DFT results

* rhombohedral W2Te3Se (R3m, rhombohedral): r²SCAN+rVV10 theoretical difference between the minimum direct gap and the fundamental band gap of the freestanding monolayer 0.00 eV, ionisation energy of a free-standing layer 4.93 eV, vacuum potential step across an isolated monolayer 0.00 eV, theoretical Eg(monolayer) − Eg(bulk) 0.15 eV, net magnetic moment per unit area of a freestanding monolayer 0 μB per nm²
* monoclinic BeGeF4 (P2_1, monoclinic): r²SCAN+rVV10 theoretical difference between the minimum direct gap and the fundamental band gap of the freestanding monolayer 0.31 eV, ionisation energy of a free-standing layer 8.14 eV, vacuum potential step across an isolated monolayer 0.00 eV, theoretical Eg(monolayer) − Eg(bulk) -0.31 eV, net magnetic moment per unit area of a freestanding monolayer 0 μB per nm²
* trigonal NaCa3S2Br3 (P3m1, trigonal): r²SCAN+rVV10 theoretical difference between the minimum direct gap and the fundamental band gap of the freestanding monolayer 0.27 eV, ionisation energy of a free-standing layer 6.15 eV, vacuum potential step across an isolated monolayer 3.64 eV, theoretical Eg(monolayer) − Eg(bulk) -1.48 eV, net magnetic moment per unit area of a freestanding monolayer 0 μB per nm²
* tetragonal TiCl2F (P4_2/mmc, tetragonal): r²SCAN+U+rVV10 theoretical difference between the minimum direct gap and the fundamental band gap of the freestanding monolayer 0.07 eV, ionisation energy of a free-standing layer 6.76 eV, vacuum potential step across an isolated monolayer 0.00 eV, theoretical Eg(monolayer) − Eg(bulk) -0.19 eV, net magnetic moment per unit area of a freestanding monolayer 7.2 μB per nm²
* trigonal CdGaS2Cl (P3m1, trigonal): vdW-DF-cx theoretical difference between the minimum direct gap and the fundamental band gap of the freestanding monolayer 0.00 eV, ionisation energy of a free-standing layer 6.21 eV, vacuum potential step across an isolated monolayer 1.38 eV, theoretical Eg(monolayer) − Eg(bulk) 0.02 eV, net magnetic moment per unit area of a freestanding monolayer 0 μB per nm²
* P2Se3 (C2): optB86b-vdW theoretical difference between the minimum direct gap and the fundamental band gap of the freestanding monolayer 0.17 eV, ionisation energy of a free-standing layer 5.59 eV, vacuum potential step across an isolated monolayer 0.00 eV, theoretical Eg(monolayer) − Eg(bulk) 1.00 eV, net magnetic moment per unit area of a freestanding monolayer 0 μB per nm²
* trigonal CuNBr (P-3m1, trigonal): r²SCAN+D3 theoretical difference between the minimum direct gap and the fundamental band gap of the freestanding monolayer 0.53 eV, ionisation energy of a free-standing layer 6.12 eV, vacuum potential step across an isolated monolayer 0.00 eV, theoretical Eg(monolayer) − Eg(bulk) 0.05 eV, net magnetic moment per unit area of a freestanding monolayer 0 μB per nm²
* NbOBrF2 (Cm): r²SCAN+rVV10 theoretical difference between the minimum direct gap and the fundamental band gap of the freestanding monolayer 0.11 eV, ionisation energy of a free-standing layer 8.00 eV, vacuum potential step across an isolated monolayer 0.58 eV, theoretical Eg(monolayer) − Eg(bulk) -0.03 eV, net magnetic moment per unit area of a freestanding monolayer 0 μB per nm²
* trigonal Bi2Ge2PoTe4 (P3m1, trigonal): vdW-DF-cx theoretical difference between the minimum direct gap and the fundamental band gap of the freestanding monolayer 0.09 eV, ionisation energy of a free-standing layer 4.92 eV, vacuum potential step across an isolated monolayer 0.40 eV, theoretical Eg(monolayer) − Eg(bulk) 0.44 eV, net magnetic moment per unit area of a freestanding monolayer 0 μB per nm²
* orthorhombic ZrNBr (Pmmn, orthorhombic): r²SCAN+rVV10 theoretical difference between the minimum direct gap and the fundamental band gap of the freestanding monolayer 0.00 eV, ionisation energy of a free-standing layer 6.72 eV, vacuum potential step across an isolated monolayer 0.00 eV, theoretical Eg(monolayer) − Eg(bulk) 0.03 eV, net magnetic moment per unit area of a freestanding monolayer 0 μB per nm²
* bulk Janus 2H-MoSeS: r²SCAN+D4 theoretical difference between the minimum direct gap and the fundamental band gap of the freestanding monolayer 0.04 eV, ionisation energy of a free-standing layer 5.84 eV, vacuum potential step across an isolated monolayer 0.75 eV, theoretical Eg(monolayer) − Eg(bulk) 0.67 eV, net magnetic moment per unit area of a freestanding monolayer 0 μB per nm²
* monoclinic BC8N (Pc, monoclinic): r²SCAN+rVV10 theoretical difference between the minimum direct gap and the fundamental band gap of the freestanding monolayer 0.00 eV, ionisation energy of a free-standing layer 4.22 eV, vacuum potential step across an isolated monolayer 0.00 eV, theoretical Eg(monolayer) − Eg(bulk) 0.04 eV, net magnetic moment per unit area of a freestanding monolayer 0 μB per nm²
* Rb2O (R-3m): rev-vdW-DF2 theoretical difference between the minimum direct gap and the fundamental band gap of the freestanding monolayer 0.30 eV, ionisation energy of a free-standing layer 1.87 eV, vacuum potential step across an isolated monolayer 0.00 eV, theoretical Eg(monolayer) − Eg(bulk) -0.42 eV, net magnetic moment per unit area of a freestanding monolayer 0 μB per nm²
* orthorhombic BOF (Pmn2_1, orthorhombic): r²SCAN+D4 theoretical difference between the minimum direct gap and the fundamental band gap of the freestanding monolayer 0.00 eV, ionisation energy of a free-standing layer 10.78 eV, vacuum potential step across an isolated monolayer 0.00 eV, theoretical Eg(monolayer) − Eg(bulk) 0.08 eV, net magnetic moment per unit area of a freestanding monolayer 0 μB per nm²
* SrSnI4 (C2/m): r²SCAN+rVV10 theoretical difference between the minimum direct gap and the fundamental band gap of the freestanding monolayer 0.19 eV, ionisation energy of a free-standing layer 6.25 eV, vacuum potential step across an isolated monolayer 0.00 eV, theoretical Eg(monolayer) − Eg(bulk) 0.31 eV, net magnetic moment per unit area of a freestanding monolayer 0 μB per nm²
* tetragonal BaSnF4: r²SCAN+rVV10 theoretical difference between the minimum direct gap and the fundamental band gap of the freestanding monolayer 0.43 eV, ionisation energy of a free-standing layer 5.95 eV, vacuum potential step across an isolated monolayer 0.00 eV, theoretical Eg(monolayer) − Eg(bulk) 0.73 eV, net magnetic moment per unit area of a freestanding monolayer 0 μB per nm²